First-principles data

- ScHfAg2Sn2 (space group P3m1): r²SCAN reflectivity (450 nm) 48 %, reflectivity (550 nm) 49 %, reflectivity (633 nm) 51 %, reflectivity (650 nm) 51 %
- MnFeSi2 (space group P4/mmm): r²SCAN reflectivity (450 nm) 50 %, reflectivity (550 nm) 43 %, reflectivity (633 nm) 39 %, reflectivity (650 nm) 39 %
- SrNiIn6 (space group P4/mmm): r²SCAN reflectivity (450 nm) 65 %, reflectivity (550 nm) 64 %, reflectivity (633 nm) 63 %, reflectivity (650 nm) 63 %
- Mg7Rh2Sn2 (space group Immm): r²SCAN reflectivity (450 nm) 57 %, reflectivity (550 nm) 55 %, reflectivity (633 nm) 56 %, reflectivity (650 nm) 55 %
- SrCaIrZn (space group R3m): r2SCAN+rVV10 reflectivity (450 nm) 54 %, reflectivity (550 nm) 46 %, reflectivity (633 nm) 51 %, reflectivity (650 nm) 52 %
- Ni8RuS8 (space group Fm-3m): r²SCAN reflectivity (450 nm) 58 %, reflectivity (550 nm) 56 %, reflectivity (633 nm) 56 %, reflectivity (650 nm) 55 %
- YPdAl3 (space group P21/m): r²SCAN reflectivity (450 nm) 51 %, reflectivity (550 nm) 57 %, reflectivity (633 nm) 57 %, reflectivity (650 nm) 56 %
- BiMgTeO6 (space group P-31c): r²SCAN reflectivity (450 nm) 18 %, reflectivity (550 nm) 17 %, reflectivity (633 nm) 13 %, reflectivity (650 nm) 13 %
- LaPd5 (space group Cmmm): r²SCAN reflectivity (450 nm) 44 %, reflectivity (550 nm) 51 %, reflectivity (633 nm) 53 %, reflectivity (650 nm) 54 %
- BaZr2S4 (space group Cmcm): r²SCAN reflectivity (450 nm) 21 %, reflectivity (550 nm) 24 %, reflectivity (633 nm) 30 %, reflectivity (650 nm) 28 %
- Sc4Ga2Al5 (space group P2/m): r²SCAN reflectivity (450 nm) 54 %, reflectivity (550 nm) 53 %, reflectivity (633 nm) 52 %, reflectivity (650 nm) 52 %
- PtO(PO4) (space group C2/c): r²SCAN reflectivity (450 nm) 23 %, reflectivity (550 nm) 16 %, reflectivity (633 nm) 12 %, reflectivity (650 nm) 12 %
- TiNbCAs (space group P63mc): r²SCAN reflectivity (450 nm) 48 %, reflectivity (550 nm) 47 %, reflectivity (633 nm) 50 %, reflectivity (650 nm) 51 %
- VRh2Al3 (space group P4/mmm): r²SCAN reflectivity (450 nm) 46 %, reflectivity (550 nm) 52 %, reflectivity (633 nm) 52 %, reflectivity (650 nm) 51 %
- Sc5ZrNi6 (space group Cmmm): r²SCAN reflectivity (450 nm) 38 %, reflectivity (550 nm) 35 %, reflectivity (633 nm) 38 %, reflectivity (650 nm) 39 %
- Sc2MgSn3 (space group C2/c): r²SCAN reflectivity (450 nm) 61 %, reflectivity (550 nm) 60 %, reflectivity (633 nm) 59 %, reflectivity (650 nm) 59 %
- SrCaPt2Zn (space group Imm2): r²SCAN reflectivity (450 nm) 41 %, reflectivity (550 nm) 43 %, reflectivity (633 nm) 43 %, reflectivity (650 nm) 45 %
- ScPt2Al (space group Fm-3m): r²SCAN reflectivity (450 nm) 28 %, reflectivity (550 nm) 50 %, reflectivity (633 nm) 77 %, reflectivity (650 nm) 80 %
- CaMn2Si2 (space group I4/mmm): r²SCAN reflectivity (450 nm) 45 %, reflectivity (550 nm) 56 %, reflectivity (633 nm) 52 %, reflectivity (650 nm) 50 %
- La3Ga4Si6 (space group P-3m1): r²SCAN reflectivity (450 nm) 50 %, reflectivity (550 nm) 47 %, reflectivity (633 nm) 49 %, reflectivity (650 nm) 50 %
- ScMg2Pd9 (space group P4/mmm): r²SCAN reflectivity (450 nm) 63 %, reflectivity (550 nm) 60 %, reflectivity (633 nm) 51 %, reflectivity (650 nm) 50 %
- Ga5Al (space group P21/m): r²SCAN reflectivity (450 nm) 86 %, reflectivity (550 nm) 85 %, reflectivity (633 nm) 79 %, reflectivity (650 nm) 78 %
- BaCaMg2Ni (space group P4/mmm): r²SCAN reflectivity (450 nm) 50 %, reflectivity (550 nm) 52 %, reflectivity (633 nm) 50 %, reflectivity (650 nm) 50 %
- MgAu2Ge (space group P21/m): r²SCAN reflectivity (450 nm) 70 %, reflectivity (550 nm) 69 %, reflectivity (633 nm) 64 %, reflectivity (650 nm) 63 %
- Pd2Pt3Ge2 (space group C2/m): r²SCAN reflectivity (450 nm) 46 %, reflectivity (550 nm) 50 %, reflectivity (633 nm) 53 %, reflectivity (650 nm) 54 %
- La2Sc2Ge2O (space group I4/mmm): r²SCAN reflectivity (450 nm) 40 %, reflectivity (550 nm) 42 %, reflectivity (633 nm) 45 %, reflectivity (650 nm) 46 %
- Ti3MnRu2Al3 (space group P-62m): r²SCAN reflectivity (450 nm) 55 %, reflectivity (550 nm) 59 %, reflectivity (633 nm) 56 %, reflectivity (650 nm) 55 %
- BaSrPd2Ga2 (space group P-3m1): r²SCAN reflectivity (450 nm) 52 %, reflectivity (550 nm) 63 %, reflectivity (633 nm) 63 %, reflectivity (650 nm) 63 %
- LaCo2BP (space group I4mm): r²SCAN reflectivity (450 nm) 38 %, reflectivity (550 nm) 49 %, reflectivity (633 nm) 54 %, reflectivity (650 nm) 54 %
- TaNbW (space group C2/m): r²SCAN reflectivity (450 nm) 52 %, reflectivity (550 nm) 54 %, reflectivity (633 nm) 55 %, reflectivity (650 nm) 56 %
- YMgSi3 (space group Cmcm): r²SCAN reflectivity (450 nm) 48 %, reflectivity (550 nm) 56 %, reflectivity (633 nm) 61 %, reflectivity (650 nm) 62 %
- HfRh2Ag (space group P4/mmm): r²SCAN reflectivity (450 nm) 60 %, reflectivity (550 nm) 56 %, reflectivity (633 nm) 52 %, reflectivity (650 nm) 50 %